Calculated properties

At the r²SCAN+rVV10 level, tricarbonyl(2,3-dimethylbutadiene)ruthenium adsorbed on a full inhibitor layer of butylphosphonic acid (bound by BuPO3H2 + OH* → PC4H10O3* + H2O; 3.4 per nm²), less one molecule per cell, on amorphous SiO2 film surface with an areal OH density of 4.1/nm² (A = 1.45 nm² per cell) (remark: one patch of a glass that a learned potential made; the slab has a lower form) shows a nearest-neighbor distance from the molecule's H to inhibitor O of 2.42 Å, a height of the precursor Ru atom above the topmost heavy atom of the undisturbed layer of -1.8 Å and a net Bader charge on the adsorbed molecule of -0.01 e.

At the r²SCAN+rVV10 level, bis(ethylcyclopentadienyl)ruthenium adsorbed on a full inhibitor layer of acetic acid (bound by AcOH + OH* → C2H3O2* + H2O; 6.7 per nm²) on amorphous HfO2 film surface with an areal OH density of 6.7/nm² (A = 1.19 nm² per cell) (remark: one patch of a glass that a learned potential made) shows a nearest-neighbor distance from the molecule's H to inhibitor O of 2.37 Å, a height of the precursor Ru atom above the topmost heavy atom of the undisturbed layer of 1.7 Å and a net Bader charge on the adsorbed molecule of 0.02 e.

According to r²SCAN+rVV10, bis(ethylcyclopentadienyl)ruthenium adsorbed on a full inhibitor layer of methanesulfonic acid (bound by MeSO3H → CH3SO3* + ½ H2; 5.7 per nm²) on bare Ru(0001) (1.57 nm² cell) (remark: the reference layer relaxed to a lower form) has a nearest-neighbor distance from the molecule's H to inhibitor O of 2.32 Å, a height of the precursor Ru atom above the topmost heavy atom of the undisturbed layer of 1.8 Å and a net Bader charge on the adsorbed molecule of 0.04 e.

According to r²SCAN+rVV10, bis(ethylcyclopentadienyl)ruthenium adsorbed on a full inhibitor layer of acetic acid (bound by AcOH + OH* → C2H3O2* + H2O; 5.6 per nm²) on Cu2O(100) with 5.6 bridging OH per nm² (a model of copper's native oxide) (1.43 nm² cell) has a nearest-neighbor distance from the molecule's H to inhibitor O of 2.40 Å, a height of the precursor Ru atom above the topmost heavy atom of the undisturbed layer of 3.0 Å and a net Bader charge on the adsorbed molecule of 0.01 e.

At the r²SCAN+rVV10 level, bis(ethylcyclopentadienyl)ruthenium adsorbed on a full inhibitor layer of acetic acid (bound by AcOH + OH* → C2H3O2* + H2O; 5.7 per nm²), less one molecule per cell, on wurtzite CoO(0001) with 5.7 bridging OH per nm² (a model of cobalt's native oxide) (1.40 nm² cell) shows a nearest-neighbor distance from the molecule's H to inhibitor O of 2.41 Å, a height of the precursor Ru atom above the topmost heavy atom of the undisturbed layer of 1.2 Å and a net Bader charge on the adsorbed molecule of 0.02 e.

At the r²SCAN+rVV10 level, tetrakis(dimethylamido)hafnium adsorbed on a full inhibitor layer of methanesulfonic acid (bound by MeSO3H → CH3SO3* + ½ H2; 6.1 per nm²) on bare W(110) (1.48 nm² cell) shows a nearest-neighbor distance from the molecule's H to inhibitor O of 2.38 Å, a height of the precursor Hf atom above the topmost heavy atom of the undisturbed layer of 3.8 Å and a net Bader charge on the adsorbed molecule of 0.03 e.

At the r²SCAN+rVV10 level, tricarbonyl(trimethylenemethane)ruthenium adsorbed on a full inhibitor layer of acetic acid (bound by AcOH + NH2* → C2H3O2* + NH3; 4.3 per nm²) on a-Si3N4 surface bearing 4.3 NH2 groups and 4.3 NH groups per nm² (A = 1.16 nm² per cell) (remark: one patch of a glass that a learned potential made; the slab has a lower form) shows a nearest-neighbor distance from the molecule's H to inhibitor O of 2.38 Å, a height of the precursor Ru atom above the topmost heavy atom of the undisturbed layer of 1.6 Å and a net Bader charge on the adsorbed molecule of 0.00 e.

According to r²SCAN+rVV10, bis(ethylbenzene)molybdenum adsorbed on a full inhibitor layer of butylphosphonic acid (bound by BuPO3H2 + OH* → PC4H10O3* + H2O; 5.4 per nm²) on amorphous Al2O3 film surface with an areal OH density of 7.2/nm² (A = 1.11 nm² per cell) (remark: crowded by its periodic images; one patch of a glass that a learned potential made; the reference layer relaxed to a lower form; the slab has a lower form) has a nearest-neighbor distance from the molecule's H to inhibitor O of 2.42 Å, a height of the precursor Mo atom above the topmost heavy atom of the undisturbed layer of 0.5 Å and a net Bader charge on the adsorbed molecule of 0.02 e.

At the r²SCAN+rVV10 level, tetrakis(dimethylamido)hafnium adsorbed on a full inhibitor layer of butylphosphonic acid (bound by BuPO3H2 → PC4H10O3* + H*; 3.8 per nm²) on pristine C54-TiSi2(001) (A = 1.57 nm² per cell) (remark: the slab has a lower form) shows a nearest-neighbor distance from the molecule's H to inhibitor O of 2.46 Å, a height of the precursor Hf atom above the topmost heavy atom of the undisturbed layer of 0.8 Å and a net Bader charge on the adsorbed molecule of 0.02 e.

According to r²SCAN+rVV10, (cyclopentadienyl)tris(dimethylamido)hafnium adsorbed on a full inhibitor layer of methanesulfonic acid (bound by MeSO3H → CH3SO3* + ½ H2; 5.4 per nm²) on bare Cu(111) surface (A = 1.48 nm² per cell) (remark: the reference layer relaxed to a lower form) has a nearest-neighbor distance from the molecule's H to inhibitor O of 2.45 Å, a height of the precursor Hf atom above the topmost heavy atom of the undisturbed layer of 3.8 Å and a net Bader charge on the adsorbed molecule of 0.03 e.